Calculated properties

[PBE+D3(BJ)+U] cuprite Cu₂O(1 1 1) slab, 9.7 Å thick film (remark: doubtful: it includes the strain energy of another functional's geometry): surface energy = 1.12 J/m²
[DFT-PBEsol] CuInSe₂(112̄0) slab (space group R3m), 4.1 Å thick film: surface energy = 0.29 J/m²